DFT results

With RPBE, we obtain for the coincidence interface of Rh(111) with N-terminated WC-type TaN(0001) (16:13 heterointerface supercell, azimuthal angle 13.9°, misfit strain of 1.5% and 1.5% accommodated in TaN) (remark: not checked against measurements; an idealized interface) a work of separation for cohesive failure in the Rh, leaving its interfacial layer bonded to the other side of 3.53 J m⁻². With HISS, we obtain for a Pt substitutional in diamond cubic silicon (Fd-3m, #227) (total magnetization (μB): 0 for q = 0, 1 for q = -1) (remark: the spin is unsure; other motions may carry the capture; the carrier changes its orbital on the way; such barriers missed their lab check, and real ones can be far lower) a hole capture barrier from Marcus theory (initial charge state -1) of 1.26 eV. With transition-state theory on HSE06-D3(BJ)//r2SCAN+rVV10 (no better than guessing on published processes), we obtain for the initial uptake of bis(ethylcyclopentadienyl)ruthenium after the inhibitor (dimethylamino)trimethylsilane (100 Pa; a layer with a one-molecule gap in each cell wherever it stays, which leaves SiOCH with none) on Si(100)-(2×1), with one OH and one H on each dimer, and every OH on the same side of the row versus methylated amorphous SiO2 (a model of SiOCH), with 2.8 Si-CH3 and 1.4 OH per nm² (gas-phase precursor at a pressure of 10 Pa) (remark: r2SCAN+rVV10 missed its lab check on sticking probabilities; first steps on ideal surfaces, not a film's selectivity; one patch of a glass that a learned potential made; the slab may have a lower form; this approach missed its lab check on selectivity; uptake on SiOCH may be too high) a log10 of the uptake rate on hydroxylated Si over that on SiOCH (250 °C) of -15.0 and a log10 of the uptake rate on hydroxylated Si over that on SiOCH (350 °C) of -13.7. Calculations on the aqueous cleavage of the Si-H bond of Si(SiH3)F2-H (a cluster model of silicon) by OH⁻ (3 further explicit waters, etchant at 1 mol/L, associative path) with B3LYP-D4/C-PCM (remark: this method missed its lab check) yield a free energy rise between the two structures that determine the ωB97M-V barrier (25 °C) of 70.3 kJ mol⁻¹. With PBEsol ΔSCF on r2SCAN+rVV10 geometries, we obtain for a surface Ru atom (bonded to H and 9 Ru, and to C of the adsorbate; level with the adsorbate-free surface's top heavy atom) beside reacted thiophene (rearranged) on bare Ru(0001) slab (0.99 nm⁻² coverage) (remark: its lab check passed, but had no case like this; other products may be lower) a binding energy of the Ru 3d5/2 photoemission line (zero at the Fermi level, calibrated using one measured line) of 279.82 eV and a ΔBE(Ru 3d5/2) vs. the substrate peak of -0.17 eV. Calculations on the reaction HfCl4 → HfCl3* + Cl* (opening one of the surface's Si-O bonds) on amorphous SiO2 functionalized with 4.1 Si-CH3 groups per square nanometer (slab cell with a surface area of 1.45 nm²) with r2SCAN+rVV10 (remark: an unconfirmed saddle; one patch of a glass that a learned potential made; the slab may have a lower form) yield a Bader charge on the reacting Si atom in the transition state of 3.14 e, a Bader charge on the reacting O atom in the transition state of -1.54 e, a Bader charge on the reacting Hf atom in the transition state of 2.48 e and a Bader charge on the reacting Cl atom in the transition state of -0.70 e. Calculations on a surface Cu atom (bonded to 9 Cu, and to N of the adsorbate; 0.2 Å above the adsorbate-free surface's top heavy atom; one of 2 alike) beside the adsorbed product of the step aniline → NHPh* + H* (aniline dissociates at a bond to H) on bare Cu(111) slab (1.14 nm⁻² coverage) with r2SCAN on r2SCAN+rVV10 geometries (remark: the product may have lower forms) yield a Cu Bader charge (ground state) of 0.20 e, a final-state Bader charge of Cu, including the core-hole charge of 0.69 e and a spread of the Cu 2p3/2 initial-state shifts across like atoms (highest minus lowest) of 0.15 eV. With r2SCAN meta-GGA, we obtain for interstitial C in 4H-silicon carbide (4H polytype, charge -1, Cs symmetry, local vibrational mode: the 4th highest of 4, in a phonon gap) (remark: its lab check passed, but had no case like this) a harmonic vibrational frequency of 661 1/cm and a harmonic wavenumber ν̃ with the defect's carbon-12 atom replaced by carbon-13 of 654 1/cm.